Computed values

hydroxyl-terminated α-Al2O3(0001) (15.3 μ-OH/nm²), band of the Hf-O stretch of O bonded to C and Hf (mixed with the motion of the slab's own bonds; skeletal bend at Al bonded to six O; 2 modes per cell) at the reacting site after the step O-H* + Hf(OMe)4 → O-Hf(OMe)3* + MeOH, in-plane cell area of 1.4 nm² by rev-vdW-DF2 (remark: the product may have lower forms) -> bond length averaged over the stretching bonds 2.009 Å
α-cristobalite SiO2(101) with 4.9 single silanols per nm², those unreacted O-H bonds that were held in place (4 per cell) around the step Hf-O-H* + InMe3 → Hf-O-InMe2* + CH4 (earlier: HfCl4 binds at O-H and loses Cl as HCl, then H2O replaces the grafted group's Cl with OH, releasing HCl (three times)), 1.6 nm² cell by finite-field PBEsol (remark: not checked against measurements; noisy force constants; each bond is taken as a local mode) -> total stretching-mode intensity I_IR before the reaction step (surface-normal field) 32 km/mol
non-crystalline In-Ga oxide of metal composition In:Ga = 1:5, Ga atom (bonded to 5 O; 3.87 Å from the defect) at interstitial H (charge -1; as H on metal; nearest metals Ga at 1.6 Å, In at 2.1 Å, Ga at 3.0 Å, Ga at 3.0 Å and Ga at 3.3 Å) by HSE06 on r2SCAN geometries (remark: such values missed their lab check; a learned potential made the glass; usually not the lowest form at this charge) -> NQCC C_Q for Ga-71 13.9 MHz
vacancy-compensated Ce-doped rocksalt Zn0.67Mg0.33O (Ce on 2.08% and vacancies on 2.08% of all cation sites), cell and ions relaxed to zero stress, single Zn30Mg16CeO48 SQS cell by r²SCAN (remark: not checked against measurements) -> unit-cell edge length a 4.266 Å
fluorinated monoclinic HfO2(001), with 7.6 bridging F per nm², Mo atom (in F5Mo; bonded to 5 F, and to O of the surface) of reacted MoF6 (split into F5Mo (on Hf and O) and F (on Hf)), coverage 0.95 per nm² by PBEsol ΔSCF on r2SCAN+rVV10 geometries (remark: its lab check passed, but had no case like this; one of several forms of this termination; the surface is metastable, as it has a lower form; its calibration, in a metal, may not carry over; other products may be lower; less sure, as electrons probably drifted into a level that the hole pulls down; functionals disagree widely; less sure for a transition metal in a compound) -> Mo 3d5/2 binding energy (referenced to the vacuum level of the adsorbate-free surface, calibrated to one measured line) 240.20 eV
a single Bi adatom at a close-packed step of Mo(110) by GGA-PBEsol (remark: the same calculation in r2SCAN+rVV10 missed its lab check on metal adatoms) -> adsorption energy at the step foot, relative to the free atom (negative = bound) -5.160 eV
amorphous In-Ga-Zn oxide (In:Ga:Zn = 3:1:2), Zn atom (bonded to 4 O; 3.96 Å from the defect) at interstitial H (charge +1; as a hydroxyl; nearest metals Zn at 2.5 Å, In at 2.5 Å, In at 2.8 Å, In at 2.9 Å and Ga at 2.9 Å) by HSE06 on r2SCAN geometries (remark: such values missed their lab check; a learned potential made the glass) -> zinc-67 quadrupolar coupling C_Q 16.8 MHz
bare Cu(111), reaction SiHMe3 → SiMe3* + H* (dissociative adsorption), 0.88 nm² cell by transition-state theory on r2SCAN+rVV10 (remark: this method missed its lab check on barriers) -> base-10 logarithm of the rate constant (s⁻¹) at 100 °C, with the adsorbed state as the initial state 10.2, base-10 logarithm of the rate constant (s⁻¹) at 200 °C, with the adsorbed state as the initial state 10.5, base-10 logarithm of the rate constant (s⁻¹) at 300 °C, with the adsorbed state as the initial state 10.7, base-10 logarithm of the rate constant (s⁻¹) at 400 °C, with the adsorbed state as the initial state 10.8
wurtzite gallium mononitride [P63mc], As–P complex (As(N)–P(N)), charge +1, spin 1/2, about C1 symmetry, nucleus: Ga with 2 N at 1.87 Å, 1 P at 2.23 Å and 1 As at 2.30 Å, 2.3 Å from the atom with the most spin by HSE (remark: the isotropic part lacks core polarization) -> smallest-magnitude principal value of the ⁶⁹Ga hyperfine tensor -2.45 MHz, gallium-69 hyperfine parameter along the principal axis of second-strongest coupling -84.0 MHz, ⁶⁹Ga A-tensor eigenvalue of largest magnitude -88.2 MHz
anatase TiO2 [I41/amd], Cr on Ti's site, charge 0, spin 1, about C2v symmetry by r2SCAN on HSE06 geometries -> total spin-up minus spin-down population of the Cr atoms 1.94 electrons, total spin-up minus spin-down population of the O atoms -0.04 electrons, total spin-up minus spin-down population of the Ti atoms 0.09 electrons
N2H4 adsorbate on the clean (110) surface of tantalum, molecularly adsorbed at 0.81 per nm² by r2SCAN+rVV10 -> d_min(N_ads-Ta_surf) 2.34 Å, largest change in N-N bond length on adsorption 0.028 Å, largest N-H bond length change upon adsorption 0.009 Å
substitutional N on an O site near the amorphous HfO2/amorphous InGaZn4O7 interface, 0.7 Å into the amorphous HfO2 from interface 2, at a site bonded to 3 Hf, Fermi level at the VBM of amorphous InGaZn4O7, against N2 molecules and O2 molecules by HISS (remark: one site in one model; not converged with the cell's size; not checked against measurements) -> E_f (q = +1) 2.82 eV
H interstitial defect in a-In-Ga-Sn-Zn-O (In:Ga:Sn:Zn = 2:1:1:2 at.) by HISS (remark: a learned potential made the glass; not checked against measurements) -> σ[ε(+1/-1)] over sites (q = -1: hydride only) 0.18 eV
calcium-doped ZnO, hexagonal BN-like polymorph with planarity enforced, 25% cation-site doping, on a wurtzite-phase (0001) template at +2% epitaxial strain, single quasirandom Zn36Ca12O48 supercell by HSE06 on r2SCAN+rVV10 geometries (remark: this method missed its lab check) -> computed E_gap (counting any defect levels) 3.4 eV
orthorhombic Si2CN4 (silicon carbodiimide nitride) [Aea2], Er substitutional on C by HSE (remark: the host's gap may be too narrow; not checked against measurements; 4f levels left out) -> E(+3/+2) - E_VBM 1.17 eV, E_CBM - E(+3/+2) 4.61 eV
beta-trisilicon tetranitride, Mg–Ti complex (Mg(Si)–Ti(Si)), defect charge of -2 by r²SCAN (remark: such values missed their lab check) -> initial-state N 1s core-level binding energy shift relative to the pristine crystal for an atom 3.0 Å from the defect center -2.51 eV, initial-state N 1s ΔBE referenced to the defect-free host (1 atom, distance to defect center 3.2 Å, algebraic minimum over 2 nonequivalent sites at that distance) -2.56 eV, initial-state N 1s core-level shift (CLS, binding-energy scale) from pristine bulk for one atom in the shell 3.2 Å from the defect center, higher in value of the shell's 2 site classes -1.43 eV, initial-state Si 2p core-level binding energy shift relative to the pristine crystal for an atom 3.6 Å from the defect center -0.83 eV, initial-state Si 2p core-level binding energy shift relative to the pristine crystal for an atom 3.7 Å from the defect center -1.36 eV, initial-state Si 2p ΔBE referenced to the defect-free host (1 atom, distance to defect center 3.9 Å, algebraic minimum over 2 nonequivalent sites at that distance) -1.46 eV